Computed values

Within r²SCAN+rVV10, a neutral Mn interstitial in MnWO4 (space group Cmcm) (36-atom cell, from the pure elements) (remark: not the ground state; doubtful: it includes the strain energy of another functional's geometry) is found to have a formation energy of 1.82 eV. A neutral Te vacancy (site 4 of 7) in HfZr3SeTe7 (space group #6) (24-site supercell, all Δμ = 0 relative to the elemental phases) was studied in SCAN+rVV10 (remark: doubtful: it includes the strain energy of another functional's geometry), where its formation energy equals 3.12 eV. The neutral Fe self-interstitial in RaFeTeO6 (space group #149) (27-site supercell, all Δμ = 0 relative to the elemental phases) was studied in r²SCAN+rVV10 (remark: doubtful: the reference from which the result counts may be unsound), where its formation energy equals -0.53 eV. A neutral Ga-on-In antisite (site 2 of 3) in In3Ga2N5 (space group R3m) (30-atom cell, from the pure elements) was studied in HSE06 (remark: doubtful: it includes the strain energy of another functional's geometry), where its formation energy equals -1.27 eV. The neutral Se self-interstitial in NiAs-type magnesium selenide (36-site supercell, μ_Se at the Se-rich limit) was studied in PET-OMat-S (machine-learned potential), where its formation energy equals 2.19 eV. A neutral S vacancy (site 2 of 3) in a sheet of TaWS3Se (36-site supercell, all Δμ = 0 relative to the elemental phases) was studied in MACE-MPA-0 (machine-learned potential), where its formation energy equals 2.76 eV. Within r2SCAN, a neutral N vacancy in SrCaNI (space group P63mc) (32-atom cell, from the pure elements) is found to have a formation energy of 3.48 eV. A neutral C antisite on the Zn site in SrZnC2N4 (space group #11) (32-site supercell, all Δμ = 0 relative to the elemental phases) was studied in PBEsol, where its formation energy equals 2.85 eV. A neutral Zn vacancy (5-fold site) in Ca2Zn3Ga4Al (space group #115) (40-site supercell, all Δμ = 0 relative to the elemental phases) was studied in PET-MAD-S 1.6 (machine-learned potential), where its formation energy equals 1.12 eV. Within MS-PBEl, a neutral Cd vacancy in CdHg3Se2Te2 (space group R3m) (32-atom cell, from the pure elements) (remark: doubtful: it includes the strain energy of another functional's geometry) is found to have a formation energy of 2.25 eV. The neutral Se self-interstitial in Sb2Se (space group #164) (36-site supercell, μ_Se at the Se-rich limit) was studied in r²SCAN+D3(BJ), where its formation energy equals 1.47 eV. A neutral As vacancy in IrAsTe (space group #198) (48-site supercell, all Δμ = 0 relative to the elemental phases) was studied in r2SCAN, where its formation energy equals 3.95 eV. Within PBEsol, a neutral Ti antisite on the Zn site in zinc titanium nitride (space group #122) (40-site supercell, all Δμ = 0 relative to the elemental phases) is found to have a formation energy of -1.62 eV. Within HSE06, a neutral Ni vacancy (next to 4 Ge and 8 Ni) in TiNi6Ge (space group P4/mmm) (32-atom cell, from the pure elements) (remark: doubtful: it includes the strain energy of another functional's geometry) is found to have a formation energy of 1.18 eV. Within SevenNet-0 (machine-learned potential), a neutral H interstitial in RuIrO4 (space group I41md) (24-atom cell, from the pure elements) is found to have a formation energy of -0.47 eV. Within r²SCAN+rVV10, a neutral Ge antisite on the Ni site in Pd3Ni3Ge2Si (space group #157) (27-site supercell, all Δμ = 0 relative to the elemental phases) is found to have a formation energy of 2.69 eV.